DFT results

Task: estimate the r²SCAN result for GaCrIr2 (I4/mmm).
Answer: number of 4p electrons per gallium atom in filled states 2.4 and mean energy of the filled gallium 4p states measured from the Fermi level -4.53 eV

Task: estimate the r²SCAN result for Ga5Sc3 (Cmcm).
Answer: number of 3d electrons per scandium atom in filled states 1.9, mean energy of the filled scandium 3d states measured from the Fermi level -1.74 eV, number of 4s electrons per gallium atom in filled states 1.1, mean energy of the filled gallium 4s states measured from the Fermi level -6.40 eV, number of 4p electrons per gallium atom in filled states 2.3 and mean energy of the filled gallium 4p states measured from the Fermi level -3.08 eV

Task: estimate the r²SCAN+rVV10 result for Zn2Sr3As4 (C2/m).
Answer: number of 3d electrons per zinc atom in filled states 10, mean energy of the filled zinc 3d states measured from the Fermi level -7.43 eV, number of 4s electrons per arsenic atom in filled states 1.8, mean energy of the filled arsenic 4s states measured from the Fermi level -10.74 eV, number of 4p electrons per arsenic atom in filled states 4.6 and mean energy of the filled arsenic 4p states measured from the Fermi level -2.53 eV

Task: estimate the r²SCAN result for Y3Ir2Ge4 (C2/m).
Answer: number of 4d electrons per yttrium atom in filled states 2.1, mean energy of the filled yttrium 4d states measured from the Fermi level -2.78 eV, number of 5d electrons per iridium atom in filled states 8.1, mean energy of the filled iridium 5d states measured from the Fermi level -3.27 eV, number of 4s electrons per germanium atom in filled states 1.4 and mean energy of the filled germanium 4s states measured from the Fermi level -9.27 eV

Task: estimate the r²SCAN result for Cr2AgS4 (C2/m).
Answer: number of 4d electrons per silver atom in filled states 9.7, mean energy of the filled silver 4d states measured from the Fermi level -3.64 eV, number of 3d electrons per chromium atom in filled states 4.7, mean energy of the filled chromium 3d states measured from the Fermi level -2.22 eV, number of 3p electrons per sulfur atom in filled states 4.6 and mean energy of the filled sulfur 3p states measured from the Fermi level -3.07 eV

Task: estimate the r²SCAN result for Ga3ZnRh4Ca2 (P-4m2).
Answer: number of 4d electrons per rhodium atom in filled states 8.6, mean energy of the filled rhodium 4d states measured from the Fermi level -2.13 eV, number of 3d electrons per zinc atom in filled states 10, mean energy of the filled zinc 3d states measured from the Fermi level -7.08 eV, number of 4s electrons per gallium atom in filled states 1.3 and mean energy of the filled gallium 4s states measured from the Fermi level -6.69 eV

Q: What does r²SCAN give for Ga4In9Sc11 (Cmmm)?
A: The number of 4s electrons per gallium atom in filled states is 1.2, the mean energy of the filled gallium 4s states measured from the Fermi level is -6.78 eV, the number of 4p electrons per gallium atom in filled states is 2.4 and the mean energy of the filled gallium 4p states measured from the Fermi level is -2.81 eV.

Task: estimate the r²SCAN+U result for Ag2FeScO4 (P-3m1).
Answer: number of 4d electrons per silver atom in filled states 9.7, DOS-weighted average of E − E_VBM over occupied Ag 4d states -3.08 eV, number of 3d electrons per iron atom in filled states 5.6, DOS-weighted average of E − E_VBM over occupied Fe 3d states -6.32 eV, number of 3d electrons per scandium atom in filled states 1.2 and DOS-weighted average of E − E_VBM over occupied Sc 3d states -3.47 eV

Q: What does r²SCAN+rVV10 give for Sc7GaI12 (R-3)?
A: The number of 3d electrons per scandium atom in filled states is 1.8, the DOS-weighted average of E − E_VBM over occupied Sc 3d states is -2.61 eV, the number of 4s electrons per gallium atom in filled states is 1.3, the DOS-weighted average of E − E_VBM over occupied Ga 4s states is -6.62 eV, the number of 4p electrons per gallium atom in filled states is 2.9 and the DOS-weighted average of E − E_VBM over occupied Ga 4p states is -1.74 eV.

Task: estimate the r²SCAN+rVV10 result for CeTlNaS3 (P2_1/m).
Answer: number of 3p electrons per sulfur atom in filled states 4.6 and DOS-weighted average of E − E_VBM over occupied S 3p states -1.85 eV

Task: estimate the r²SCAN result for SmNi2Si2 (I4/mmm).
Answer: number of 5d electrons per samarium atom in filled states 2.4, mean energy of the filled samarium 5d states measured from the Fermi level -2.82 eV, number of 3d electrons per nickel atom in filled states 8.9, mean energy of the filled nickel 3d states measured from the Fermi level -2.27 eV, number of 3p electrons per silicon atom in filled states 3.0 and mean energy of the filled silicon 3p states measured from the Fermi level -3.48 eV

Task: estimate the r²SCAN result for In3Ag2Sr2 (C2/m).
Answer: number of 4d electrons per silver atom in filled states 9.8, mean energy of the filled silver 4d states measured from the Fermi level -5.22 eV, number of 5s electrons per indium atom in filled states 1.4, mean energy of the filled indium 5s states measured from the Fermi level -5.45 eV, number of 5p electrons per indium atom in filled states 2.6 and mean energy of the filled indium 5p states measured from the Fermi level -2.30 eV

Q: What does r²SCAN give for BiAg5S4 (Immm)?
A: The number of 4d electrons per silver atom in filled states is 9.8, the DOS-weighted average of E − E_VBM over occupied Ag 4d states is -3.78 eV, the number of 6s electrons per bismuth atom in filled states is 2.0, the DOS-weighted average of E − E_VBM over occupied Bi 6s states is -10.82 eV, the number of 6p electrons per bismuth atom in filled states is 2.1 and the number of 3p electrons per sulfur atom in filled states is 4.9.

Q: What does r²SCAN give for Cu4Bi7S12 (C2/m)?
A: The number of 6s electrons per bismuth atom in filled states is 1.9, the mean energy of the filled bismuth 6s states measured from the Fermi level is -11.78 eV, the number of 6p electrons per bismuth atom in filled states is 2.3, the number of 3d electrons per copper atom in filled states is 9.7, the mean energy of the filled copper 3d states measured from the Fermi level is -2.69 eV and the number of 3p electrons per sulfur atom in filled states is 4.7.

Q: What does r²SCAN give for V4Mo3Ru (Pmmm)?
A: The number of 3d electrons per vanadium atom in filled states is 3.8, the mean energy of the filled vanadium 3d states measured from the Fermi level is -1.99 eV, the number of 4d electrons per molybdenum atom in filled states is 5.4, the mean energy of the filled molybdenum 4d states measured from the Fermi level is -2.37 eV, the number of 4d electrons per ruthenium atom in filled states is 7.3 and the mean energy of the filled ruthenium 4d states measured from the Fermi level is -3.20 eV.

Q: What does r²SCAN give for CuK3O2 (P4_12_12)?
A: The number of 3p electrons per potassium atom in filled states is 5.9, the DOS-weighted average of E − E_VBM over occupied K 3p states is -13.93 eV, the number of 3d electrons per copper atom in filled states is 9.5, the DOS-weighted average of E − E_VBM over occupied Cu 3d states is -1.71 eV, the number of 2p electrons per oxygen atom in filled states is 5.3 and the DOS-weighted average of E − E_VBM over occupied O 2p states is -2.09 eV.